DFT results

* orthorhombic CrCuK4S4 (I222, orthorhombic), (001) in-plane biaxial strain of +2%: PW91 calculated band gap 0.0 eV
* tetragonal Li2Mn3O10Y2 (I4/mmm, tetragonal): r2SCAN net magnetic moment μ 0.5 Bohr magnetons per atom
* tetragonal aluminium tantalate (P-4m2, tetragonal): PBEsol crystal density 7.699 g/cm^3, mean distance to the closest neighbouring atom 1.913 Å, unit-cell parameter a 3.388 Å, unit-cell edge length c 5.109 Å, average distance from the Al site to its 4 nearest neighbors 1.914 Å [lab value: AlTaO4 (alumotantite, Pbcn): density 7.47 g/cm³]
* InGaN2 (P3m1), +2% biaxial strain in the (10-10) plane: PBEsol energy relative to the unstrained structure 9.303 meV/atom, average in-plane stress (tensile positive) 5.610 GPa
* MgZnSn4O10 (Amm2), -1% biaxial strain in the (001) plane: r2SCAN unit-cell parameter a 10.15 Å, unit cell dimension b 3.905 Å, unit-cell edge length c 10.42 Å, crystal density 5.823 g/cm^3, mean distance to the closest neighbouring atom 2.008 Å, shortest Zn–neighbor distance in the first coordination shell 1.956 Å
* orthorhombic Pt2ScTi (Amm2, orthorhombic): AM05 (remark: doubtful: it includes the strain energy of another functional's geometry) ΔEf -1.0 eV per atom
* trigonal ordered Cd0.5Zn0.5O (P3m1, trigonal): PBEsol modulus of rigidity (Hill average) 24.66 GPa, VRH Young's modulus 69.13 GPa, total energy with respect to the R3m structure -6.23 meV/atom, νH 0.401, speed of sound (longitudinal, polycrystalline) 4.872 km s⁻¹, polycrystalline shear wave velocity 1.977 km s⁻¹
* trigonal Al10TiW (P312, trigonal), uniaxial strain ε = -1% along [0001]: PBEsol energy relative to the unstrained structure 1.130 meV/atom, uniaxial stress σ (positive in tension) -2.049 GPa